First-principles data

| compound | symmetry | case | method | remark | result |
|---|---|---|---|---|---|
| orthorhombic Ca2Si | - | P_Si, in the growth that favours it most | r²SCAN with HSE06 band edges | further charges may be stable | formation energy ΔE_f with the Fermi level at the center of the bandgap 0.05 eV |
| alpha-Ta3Ge | - | dilute Ir impurity | r²SCAN | it replaces Ge; with a chemical potential of -1.24 eV for the replaced atom | dissolution energy from the elemental solute -1.08 eV |
| BAs | - | Br_i diffusion, zinc-blende, charge state +1 | HSE06 | this method missed its lab check | barrier to long-range migration in 3D 1.23 eV |
| Co3Si | P63/mmc | (10-11) surface, ending in 2 Co over CoSi | r²SCAN | - | m_loc of the uppermost Co sites 1.82 μ_B |
| Rb2ZrMo3O12 | C2/c, no. 15 | (110) surface, top layer O (out of RbMoO), then 2 O, RbMo (out of RbMoO) and RbO, from the bulk band edges | r²SCAN | - | E_vac − E_VBM 8.0 eV |
| NiCr2S4 | C2/m | neutral Ni vacancy, Ni-rich | r²SCAN | - | defect formation energy without geometry optimisation 1.66 eV |
| alpha-Al2O3 | - | (C_Al–F_O) defect complex | r²SCAN | C_Al–F_O(-3) has rearranged away from the named sites; C_Al–F_O can rearrange into a lower defect; the host may rearrange around C_Al(-3) | binding energy E_b (C_Al′′′ + F_O^× -> (C_Al–F_O)′′′, energy released on pairing) 5.18 eV |
| Ba2LuSbO6 | Fm-3m, no. 225 | (110) surface, top layer 2 O, then Ba2LuSbO2, from the bulk band edges | r²SCAN | - | E_vac − E_VBM 6.2 eV |